{"formula": "adsorbate-free Ta(110)", "case": "surface Ta atom (bonded to 10 Ta, and to N of the adsorbate; level with the adsorbate-free surface's top heavy atom; one of 2 alike) beside the adsorbed product of the step NH3 → NH2* + H* (NH3 dissociates at a bond to H), adsorbed at a surface density of 0.81 × 10¹⁴ per cm²", "xc": "r²SCAN on r²SCAN+rVV10 geometries", "remark": "the product may have lower forms", "ground-state Bader charge of Ta [e]": 0.02, "Bader charge on core-ionised Ta, counting the hole's positive charge [e]": -0.65}
{"formula": "bare θ-TaN(0001), ending in Ta", "case": "surface Ta atom (bonded to H and 3 N, and to O of the adsorbate; level with the adsorbate-free surface's top heavy atom; one of 2 alike) beside reacted MeOH (split into CH3O (on Ta) and H (on Ta)), adsorbed at a surface density of 1.12 × 10¹⁴ per cm²", "xc": "r²SCAN on r²SCAN+rVV10 geometries", "remark": "the surface is metastable, as it has a lower form; other products may be lower", "ground-state Bader charge of Ta [e]": 1.12, "Bader charge on core-ionised Ta, counting the hole's positive charge [e]": 0.55}